Calculated properties

[HSE06] diamond-cubic Ge (Fd-3m), C on Ge's site next to S on Ge's site, at the measured lattice, charge +1, spin 1/2, about C3v symmetry, nucleus: Ge with 1 C at 2.00 Å and 3 Ge at 2.46 to 2.50 Å, 2.0 Å from the atom with the most spin, mean of 3 alike (remark: the isotropic part lacks core polarization): ⁷³Ge Fermi contact hyperfine interaction = 12.5 MHz, anisotropic ⁷³Ge hyperfine coupling constant b (A∥ = a + 2b) = -0.54 MHz
[HSE06] tetragonal germanium oxide, W incorporated on the Ge sublattice (W_{Ge}), charge +1, spin 1/2, about D2h symmetry, nucleus: Ge with 6 O at 1.87 to 1.94 Å, 3.47 Å from the atom with the most spin, mean of 4 alike (remark: the isotropic part lacks core polarization): ⁷³Ge Fermi contact hyperfine interaction = -11.4 MHz, anisotropic ⁷³Ge hyperfine coupling constant b (A∥ = a + 2b) = -0.42 MHz
[HSE06] zinc-blende Si₀.₅Ge₀.₅, vanadium interstitial, an ordered alloy, charge +1, spin 2, about Td symmetry, nucleus: Ge with 4 Si at 2.38 to 2.40 Å, 4.89 Å from the atom with the most spin, mean of 4 alike (remark: the ground state is unsure; a mean over unlike nuclei or directions; the isotropic part lacks core polarization): ⁷³Ge Fermi contact hyperfine interaction = -3.16 MHz, anisotropic ⁷³Ge hyperfine coupling constant b (A∥ = a + 2b) = -0.10 MHz